When interstitial N in monoclinic ZrO2 [P21/c] (charge +2, spin 1/2, about C1 symmetry, nucleus: Zr with 7 O at 2.03 to 2.28 Å, 2.96 Å from the atom with the most spin) is calculated with PBEsol on HSE06 geometries (remark: the isotropic part lacks core polarization), the ⁹¹Zr anisotropic hyperfine coupling constant b (A∥ = a + 2b) is -2.36 MHz.
We ran r2SCAN on HSE06 geometries on the carbon–vacancy complex (C_O–V_O) in ordered Hf0.5Zr0.5O2 [Pc, monoclinic] (polar orthorhombic phase, Hf and Zr in alternate (001) planes, charge +1, spin 1/2, on the O site with 2 Hf and 2 Zr at a mean 2.19 Å and the O site with 2 Hf and 2 Zr at a mean 2.19 Å, about C1 symmetry, nucleus: Zr with 6 O at 2.06 to 2.28 Å and 1 C at 2.32 Å, 2.32 Å from the atom with the most spin) (remark: this charge is never the stable one; the isotropic part lacks core polarization; in a test radical the isotropic part was over 25% off the all-electron value) and found that its ⁹¹Zr anisotropic hyperfine coupling constant b (A∥ = a + 2b) is -7.31 MHz.